First-principles data

Calculations on Ta6VRu in I4/mmm with SCAN+rVV10 yield a density of states within about 0.2 eV of the Fermi energy of 0.931 states/eV per atom.
Calculations on HfZr4MoSi4 in P4/m (on the lattice of HfTi4MoSi4) with DFT-PBEsol yield a density of states within about 0.2 eV of the Fermi energy of 0.340 states/eV per atom.
Calculations on AlZnY in P6$_{3}$/mmc, #194 (-3.6% biaxial strain in the (0001) plane, other dimensions held) with DFT-PBEsol (remark: doubtful: the average over energy may be far from the value at the Fermi level itself, and can even change the other way) yield a density of states within about 0.2 eV of the Fermi energy of 0.568 states/eV per atom.
Calculations on Fe$_{2}$LaGe in P6$_{3}$/mmc, #194 with DFT-HSE06 yield a density of states within about 0.2 eV of the Fermi energy of 0.545 states/eV per atom, a spin polarization near the Fermi level of -55.07 % and a largest on-site spin moment of 2.598 μB.
Calculations on purple plague (Al$_{2}$Au) (+2% biaxial strain in the (111) plane) with HSEsol yield a density of states within about 0.2 eV of the Fermi energy of 0.265 states/eV per atom and an average v$_{F}$ of 12.31 10⁵ m/s.
With DFT-PBEsol, we obtain for A15 AuTa$_{3}$ in Pm$\bar{3}$n, #223 (-2.4% uniaxial strain along [110]) a density of states within about 0.2 eV of the Fermi energy of 1.409 states/eV per atom, a strain energy of 4.010 meV/atom and a stress along the uniaxial loading direction (positive for tension) of -3.791 GPa.
With DFT-HSE06, we obtain for Al$_{4}$N$_{2}$AsSb in P$\bar{4}$m2, #115 (on the lattice of Ga4N2AsSb) a density of states within about 0.2 eV of the Fermi energy of 0.163 states/eV per atom.
Calculations on MnHf$_{4}$ in I4/m, #87 (on the lattice of Ta4Mn) with HISS yield a density of states within about 0.2 eV of the Fermi energy of 0.618 states/eV per atom.
With DFT-HSE06, we obtain for Co$_{5}$IrWTa in Amm2, #38 a density of states within about 0.2 eV of the Fermi energy of 0.378 states/eV per atom, a G$_{Hill}$ of 163.1 GPa, a polycrystalline Young's modulus (Hill) of 415.1 GPa, a Poisson's ratio (Voigt–Reuss–Hill average) of 0.272, a longitudinal wave velocity of the polycrystalline aggregate of 5.930 km/s and a v$_{t}$ (polycrystal) of 3.317 km/s.
Calculations on V$_{5}$Se$_{2}$ in I4/mmm, #139 (+1.5% shear strain between [100] and [001]) with vdW-DF yield a density of states within about 0.2 eV of the Fermi energy of 0.944 states/eV per atom.
Calculations on NiVZr$_{2}$Ge$_{2}$ in P$\bar{4}$m2, #115 with DFT-HSE06 yield a density of states within about 0.2 eV of the Fermi energy of 0.380 states/eV per atom, a spin polarization near the Fermi level of -3.96 % and a largest on-site spin moment of 1.753 μB.
Calculations on IrFe$_{5}$ in Cmmm, #65 with vdW-DF yield a density of states within about 0.2 eV of the Fermi energy of 0.864 states/eV per atom, a spin polarization near the Fermi level of 21.20 % and a largest on-site spin moment of 2.518 μB.
With DFT-PBEsol, we obtain for Pt$_{2}$PdSi$_{4}$ in R$\bar{3}$m, #166 (-2.4% biaxial strain in the (0001) plane, other dimensions held) a density of states within about 0.2 eV of the Fermi energy of 0.322 states/eV per atom, a strain energy of 23.20 meV/atom and a direction-averaged in-plane stress σ$_{ip}$ (positive for tension) of -10.36 GPa.
In experiments on Co0.5Ni0.5 (alloy, Fm-3m) at ambient pressure, the magnetic anisotropy constant is -0.0108 MJ/m³ (293 K, K1; composition in %). In experiments on NiCo (Fm-3m) at ambient pressure, the ordered moment is 1.8 μB (for Co, neutron diffraction). With DFT-PBEsol, we obtain for NiCo in Pmma, #51 (at 10 GPa) a density of states within about 0.2 eV of the Fermi energy of 1.019 states/eV per atom, an average v$_{F}$ of 2.667 10⁵ m/s, a spin polarization near the Fermi level of -71.70 %, a largest on-site spin moment of 1.655 μB, a MAE (positive for easy axis) of 0.006 meV/atom and a K$_{u}$ of 0.097 MJ/m³.
Calculations on CoY$_{3}$C$_{4}$ in C2/m, #12 (on the lattice of Ca3CoC4) with DFT-r2SCAN yield a density of states within about 0.2 eV of the Fermi energy of 0.355 states/eV per atom, a G$_{Hill}$ of 33.62 GPa, a polycrystalline Young's modulus (Hill) of 88.14 GPa, a Poisson's ratio (Voigt–Reuss–Hill average) of 0.311, a longitudinal wave velocity of the polycrystalline aggregate of 4.912 km/s and a v$_{t}$ (polycrystal) of 2.573 km/s.
With HSEsol, we obtain for Sn$_{3}$GaIn$_{2}$Ag$_{2}$ in C222, #21 (-1% biaxial strain in the (100) plane) (remark: doubtful: it relaxed to a cell whose proportions differ from the given one's by over 8%) a density of states within about 0.2 eV of the Fermi energy of 0.349 states/eV per atom, a strain energy of 0.619 meV/atom and a direction-averaged in-plane stress σ$_{ip}$ (positive for tension) of -0.544 GPa.
Calculations on AsS2 in P63/mmc with vdW-DF3-opt2 yield a density of states within about 0.2 eV of the Fermi energy of 0.570 states/eV per atom and a total-energy difference E − E_P21 of 348.0 meV/atom.
With DFT-HSE06, we obtain for PdGeSi in P4/nmm, #129 a density of states within about 0.2 eV of the Fermi energy of 0.261 states/eV per atom.
With DFT-HSE06, we obtain for PtCo$_{3}$Ni$_{3}$Mn in P4mm, #99 (remark: doubtful: the cell isn't fully relaxed) a density of states within about 0.2 eV of the Fermi energy of 0.244 states/eV per atom, a spin polarization near the Fermi level of -24.48 % and a largest on-site spin moment of 4.175 μB.
Calculations on Hg$_{2}$MgTe$_{3}$ in P$\bar{3}$m1, #164 with r2SCAN+rVV10 yield a density of states within about 0.2 eV of the Fermi energy of 0.502 states/eV per atom.
Calculations on Ni$_{2}$CoHf$_{3}$Si$_{3}$ in P3m1, #156 (+3% uniaxial strain along [0001]) with DFT-r2SCAN yield a density of states within about 0.2 eV of the Fermi energy of 0.595 states/eV per atom, a strain energy of 6.613 meV/atom and a stress along the uniaxial loading direction (positive for tension) of 4.074 GPa.
With DFT-r2SCAN, we obtain for Ag$_{3}$Co$_{3}$W$_{2}$ in Amm2, #38 (+2.25% shear strain between [100] and [001]) a density of states within about 0.2 eV of the Fermi energy of 0.969 states/eV per atom, a strain energy of 1.167 meV/atom and a shear stress of 1.156 GPa.
With DFT (LDA), we obtain for PtIrGe$_{2}$Si$_{2}$ in R$\bar{3}$m, #166 a density of states within about 0.2 eV of the Fermi energy of 0.217 states/eV per atom.
With DFT-HSE06, we obtain for Sn$_{2}$ZnNiU$_{2}$ in P$\bar{6}$m2, #187 (+2% biaxial strain in the (0001) plane) a density of states within about 0.2 eV of the Fermi energy of 0.595 states/eV per atom and a spin polarization near the Fermi level of 19.48 %.